formula & space group & system & functional & remark & result \\
\hline
BaPbTe$_{2}$ & #166 & - & r²SCAN+rVV10 & - & net moment 0.00 μB per atom \\
Ba$_{3}$Nb$_{8}$O$_{13}$(001) surface & #47 & alternate slab termination & r²SCAN+rVV10 & - & surface energy 1.35 J/m² \\
LaRh2Ga2 & P4/nmm & - & r²SCAN & - & net moment 0.00 μB per atom \\
GaAs grown at 900 °C (anion share 0.5) with Be at a doping level of 10^20.18 cm⁻³ & - & - & VASP (PBEsol) & in holes, at the solubility limit & log10 of the doping limit per cm³ 20.77 \\
CsIr$_{2}$Si$_{2}$ & #139 & - & GGA-PBE & - & volume 24.6 Å³ per atom \\
chabazite-type SiO$_{2}$ with 0 sulfur bridges & - & - & our DFT code (PBE-D4) & - & static permittivity 2.90; binding of H2O 27.1 kJ/mol; density 1.48 g/cm³ \\
B2 OsAl(210) surface & - & - & GGA-PBE & - & work function 4.52 eV \\
LaZrGe & I4/mmm & - & r²SCAN & - & net moment 0.55 μB per atom \\
Ti on nitride planes Al·Al·Al·Ga·Al·Al·Ga·Al on GaN at −2.4% strain, In in channel plane 4 & - & - & our DFT code (PBE) & planes in order from the GaN & sheet density 13.6 10¹²/cm²; mean barrier height 1.46 eV; depth of the electron gas 8.22 Å; subband splitting 1.18 eV \\
LaNiZn & P-62m & - & r²SCAN & - & volume 19.7 Å³ per atom \\
WSe$_{2}$ grown at 1000 °C (anion share 0.6) with Ta at a doping level of 10^19.4 cm⁻³ & - & - & VASP (PBEsol with hybrid band edges) & - & log10 of the holes per cm³ 18.40; acceptor level 0.158 eV; supersaturation -0.801 eV \\
NaCaYCl$_{6}$ & #146 & - & r²SCAN+rVV10 & - & net moment 0.00 μB per atom \\
Ru: the Ru(0001) surface with 1 O and 2 H added, structure 8c3b46 & - & - & our DFT code (PBEsol) & - & energy from the start -1.31 eV \\
USn$_{2}$Sb & #123 & - & r²SCAN & - & volume 25.6 Å³ per atom \\
NaSi$_{2}$H & #156 & - & r²SCAN & - & net moment 0.00 μB per atom \\
BP grown at 1100 °C (anion share 0.5) with Be at a doping level of 10^19.05 cm⁻³ & - & - & VASP (PBEsol) & in holes, at the solubility limit & log10 of the doping limit per cm³ 19.55 \\